Computed values

At the r2SCAN meta-GGA level, a Cu dopant on a Ni site in YNiSi in I4<sub>1</sub>md (1 in 10) shows a substitution energy of 0.4 eV.